Simulation summary

HfO2 [P42/nmc] by DFT (PBEsol) → theoretical lowest direct bandgap 4.653 eV [experiment: HfO2 (phase not stated): smallest direct gap = 5.9 eV]
rhombohedral GaInLa2O6 [R-3, rhombohedral] by DFT (PBE) → cell volume per atom 13 Å³ per atom
trigonal GaO4Sb [P3121, trigonal], at the lattice parameters of GaAsO4 by DFT (PBE) → theoretical lowest direct bandgap 2.087 eV
orthorhombic CoFe3Ni5Pt3 [Pmm2, orthorhombic] by MACE-MPA-0 (machine-learned potential) → E_f -0.1 eV atom⁻¹
trigonal Ba2Si6Sr [P-3m1, trigonal], +1.5% (10-10) biaxial strain, out-of-plane dimension fixed by DFT (PBEsol) → density of electronic states g(E) within roughly 0.2 eV on either side of the Fermi level 0.299 states/eV per atom, E(ε) − E(0) 4.019 meV atom⁻¹, mean in-plane stress σ∥ (positive = tensile) 1.810 GPa
tetragonal Mg4STe3 [P-4m2, tetragonal], (001) plane strained biaxially by -0.75% by HSE06@PBE → theoretical electronic band gap 2.8 eV
monoclinic CdS2Zn [Pm, monoclinic] by PET-OMat-S (machine-learned potential) → cell volume per atom 23 Å³ per atom
monoclinic NiPtSi4V2 [Pm, monoclinic] by DFT-LDA → density of electronic states g(E) within roughly 0.2 eV on either side of the Fermi level 0.469 states/eV per atom
Ta2V3CN4 [P3m1], -2.4% biaxial strain in the (10-10) plane by PET-OMat-S (machine-learned potential) → cell volume per atom 9 Å³ per atom
Ce2NiSi3 [P-6m2] by DFT (PBEsol) → theoretical density 6.334 g cm⁻³, average nearest-neighbour interatomic distance 2.554 Å, a 4.032 Å, unit-cell edge length c 7.881 Å, mean distance d_avg of the 12 nearest atoms from the Ce site 3.050 Å
cubic Al3N4Sc [P-43m, cubic] by hybrid DFT (HSE06) → theoretical lowest direct bandgap 4.842 eV
hexagonal LiO2Sc [P-6m2, hexagonal] by DFT (PBEsol) → theoretical electronic band gap 2.9 eV